Simulation summary

| Formula | Case | Functional | Remark | Adsorption energy for molecular (undissociated) adsorption, negative if favourable [eV] |
|---|---|---|---|---|
| TiN (100), bare | bis(ethylcyclopentadienyl)ruthenium adsorbed on a full inhibitor layer of diethyl disulfide (bound by Et2S2 → 2 C2H5S*; 2.8 per nm²), less one molecule per cell,, slab cell with a surface area of 1.78 nm² | r²SCAN+rVV10 | not checked against measurements | -0.79 |
| O-precovered W(110) (θ = 0.5 ML, threefold hollows, 2×1 structure) | Mo(CO)6 adsorbed, slab cell with a surface area of 1.13 nm² | optB88-vdW//r²SCAN+rVV10 | not checked against measurements; a bond of the adsorbed molecule is much longer than in the gas | -0.75 |
| amorphous HfO₂ with 6.7 OH/nm² | dicarbonyl(cyclopentadienyl)cobalt adsorbed, slab cell with a surface area of 1.19 nm² | ωB97M-V//r²SCAN+rVV10 | not checked against measurements; one patch of a glass that a learned potential made | -1.01 |
| amorphous SiO₂ with 4.1 OH/nm² | tricarbonyl(trimethylenemethane)ruthenium adsorbed on a full inhibitor layer of benzoic acid (bound by PhCOOH + OH* → C7H5O2* + H2O; 3.4 per nm²), slab cell with a surface area of 1.45 nm² | HSE06-D3(BJ)//r²SCAN+rVV10 | not checked against measurements; one patch of a glass that a learned potential made; the slab has a lower form | -0.56 |